{"formula": "interstitial H in non-crystalline In-Mg oxide of metal ratio In:Mg = 5:1", "xc": "r²SCAN", "remark": "a learned potential made the glass; not checked against measurements; leaves out levels buried in the valence band; some of its traps are shallow in r2SCAN, and may ionise in a larger cell", "SD of the filled KS defect eigenvalue over sites, q = -1, OH plus trapped electron pair [eV]": 0.32}
{"formula": "O vacancy in amorphous In–Si–O with a cation ratio In:Si of 5:1", "xc": "HSE06 (relaxed in HSE06)", "remark": "a learned potential made the glass; probably too shallow; leaves out levels buried in the valence band; some of its traps are shallow in r2SCAN, and may ionise in a larger cell", "inter-site standard deviation of the occupied defect-state Kohn-Sham eigenvalue, charge 0 [eV]": 0.43}
{"formula": "O vacancy in amorphous Sn–Zn–O with a cation ratio Sn:Zn of 2:1", "xc": "DD-PBE0", "remark": "a learned potential made the glass; leaves out levels buried in the valence band; some of its traps are shallow in r2SCAN, and may ionise in a larger cell", "inter-site standard deviation of the occupied defect-state Kohn-Sham eigenvalue, charge 0 [eV]": 0.48}
{"formula": "H_i defect in amorphous In-Ga-Sn oxide, cation ratio In:Ga:Sn = 1:1:1", "xc": "HISS", "remark": "a learned potential made the glass; not checked against measurements; leaves out levels buried in the valence band; some of its traps are shallow in r2SCAN, and may ionise in a larger cell", "SD of the filled KS defect eigenvalue over sites, q = -1, OH plus trapped electron pair [eV]": 0.54}